DFT results

According to rigid-ion Morse (force field), the (10-10) surface plane of trigonal ZrGe$_2$O$_6$ [P-31m, No. 162] (d$_{slab}$ = 12.7 Å) has a γ$_{surf}$ of 2.28 J/m^2. According to hybrid DFT (HSE06), the (100) surface of SrPdRuGe2 [I-4m2] (8.4 Å film) has a DOS within ~0.2 eV of E$_F$ of 0.278 states/eV per atom. At the WC level, the (100) surface plane of orthorhombic Pd$_5$Au [Cmmm, No. 65] (d$_{slab}$ = 7.8 Å) shows a vacuum work function of 5.19 eV. At the DFT (PBEsol) level, B substituting for Si (site 2 of 4) in trigonal WSi$_4$C$_5$ [P3m1, No. 156] (substitution level 1/16) shows a DOS within ~0.4 eV of E$_F$ of 0.194 states/eV per atom. According to BEEF-vdW, Ta2W3S8Se2 [Cm] (remark: doubtful: it includes the strain energy of another functional's geometry) has an E$_{form}$ of -0.86 eV/atom. According to DFT (PBEsol), orthorhombic ordered ThTlAuSe$_{2.5}$S$_{0.5}$ [Amm2, No. 38] has a calculated band gap of 1.44 eV. According to DFT (r2SCAN), monoclinic In$_3$SbS$_6$ [P2$_1$/m, No. 11] has an E$_{form}$ of -0.64 eV/atom. At the DFT (PBEsol) level, Nb substituting for Si in MnP-type PtSi (substitution level 1/16) shows a DOS within ~0.4 eV of E$_F$ of 0.307 states/eV per atom. According to r2SCAN+D3(BJ), trigonal ZrSiC$_2$ [P3m1, No. 156] has a calculated largest energy gap near the Fermi level of 1.107 eV and a calculated energy gap between occupied and unoccupied states of 1.107 eV. According to MVS, an atomically thin sheet of tetragonal MnCoSe$_2$ [P-4m2, No. 115] (1 ML) (remark: doubtful) has a vacuum work function of 5.51 eV. At the hybrid DFT (HSE06) level, triclinic In$_3$Al$_3$P$_4$Sb$_2$ [P1, No. 1] shows a calculated largest energy gap near the Fermi level of 0.682 eV and a calculated energy gap between occupied and unoccupied states of 0.682 eV. At the hybrid DFT (HSE06) level, the (010) surface of Zr2TiIr2In3 [Amm2] (6.4 Å film) shows a DOS within ~0.2 eV of E$_F$ of 0.706 states/eV per atom. At the r2SCAN+SOC level, the (110) surface plane of cubic ScZrPtPd [F-43m, No. 216] (d$_{slab}$ = 9.3 Å) shows a DOS within ~0.2 eV of E$_F$ of 0.804 states/eV per atom. At the DFT (r2SCAN) level, BaPt2GeBi [P21/m] shows an atomic volume of 23.5 Å^3/atom. At the hybrid DFT (HSE06) level, neutral Sb on the In site in trigonal Au$_2$AgInSb [P3m1, No. 156] (simulation box of 30 atoms) shows a DOS within ~0.4 eV of E$_F$ of 0.327 states/eV per atom. According to hybrid DFT (HSE06), orthorhombic TiNbAl$_3$Pt$_3$ [Pmm2, No. 25] has an E$_{form}$ of -0.76 eV/atom.